| compound | space group | theory | result | experimental value |
|---|---|---|---|---|
| ZnV$_{2}$TeO$_{8}$ | #14 | r2SCAN+U | crystallographic density D$_{x}$ 4.07 g cm⁻³; ΔE vs. competing phases 72 meV/atom | - |
| Pt5Ag10Sn | R-3m | r²SCAN | crystallographic density D$_{x}$ 13.51 g cm⁻³; ΔE vs. competing phases 47 meV/atom; cohesive energy per atom 3.83 eV/atom; density of states at the Fermi level 0.28 per eV per atom | - |
| BaSi$_{2}$O$_{5}$ | #14 | r²SCAN | crystallographic density D$_{x}$ 4.83 g cm⁻³; cohesive energy per atom 6.23 eV/atom | BaSi2O5 (sanbornite (β, orthorhombic), Pnma): density = 3.7 g/cm³ |
| CsCuHgSnS$_{4}$ | #5 | r2SCAN+rVV10 | crystallographic density D$_{x}$ 4.73 g cm⁻³; ΔE vs. competing phases 38 meV/atom; cohesive energy per atom 3.31 eV/atom | - |
| YInSe$_{3}$ | #160 | vdW-DF3-opt2 | crystallographic density D$_{x}$ 5.15 g cm⁻³; ΔE vs. competing phases 31 meV/atom | - |
| BaLa$_{2}$Hf$_{6}$N$_{9}$ | #12 | r²SCAN | crystallographic density D$_{x}$ 10.88 g cm⁻³; ΔE vs. competing phases 34 meV/atom; cohesive energy per atom 6.82 eV/atom; density of states at the Fermi level 0.29 per eV per atom | - |
| Hf$_{2}$TaC$_{3}$ | #164 | r²SCAN | crystallographic density D$_{x}$ 13.27 g cm⁻³; ΔE vs. competing phases 3 meV/atom; cohesive energy per atom 8.24 eV/atom; density of states at the Fermi level 0.21 per eV per atom | - |
| Rh$_{2}$NbGa | #225 | r²SCAN | crystallographic density D$_{x}$ 10.23 g cm⁻³; ΔE vs. competing phases 130 meV/atom; cohesive energy per atom 5.60 eV/atom; density of states at the Fermi level 0.89 per eV per atom | - |
| Cd2Zn3O5 | Pna21 | r²SCAN | crystallographic density D$_{x}$ 6.20 g cm⁻³; ΔE vs. competing phases 32 meV/atom; cohesive energy per atom 3.51 eV/atom | - |
| Cu$_{3}$WSbSe$_{3}$ | #160 | r²SCAN | crystallographic density D$_{x}$ 6.67 g cm⁻³; ΔE vs. competing phases 70 meV/atom; cohesive energy per atom 3.94 eV/atom | - |
| ordered Ba$_{0.5}$Ca$_{0.5}$F$_{2}$ | #141 | r2SCAN+U | crystallographic density D$_{x}$ 4.26 g cm⁻³; ΔE vs. competing phases 55 meV/atom | - |
| KPbBiTeO6 | P21 | r²SCAN | crystallographic density D$_{x}$ 7.52 g cm⁻³; cohesive energy per atom 3.89 eV/atom | - |